Computed values

formula  space group  system  method  remark  result
tetragonal BeCd3Te4  #121  +1.12% shear, axes [100] and [001]  PBEsol  -  calculated smallest direct gap 1.185 eV
orthorhombic LaBi2  #65  -  r²SCAN  doubtful: it includes the strain energy of another functional's geometry  energy relative to the Cmcm structure 8.61 meV/atom
KVBr6  F-43m  -  PET-OMat-S (machine-learned potential)  -  volume 36.0 Å³ per atom
tetragonal Ba2Fe2OSe2Cl2  #139  -  r²SCAN  -  net magnetic moment 0.89 μB per atom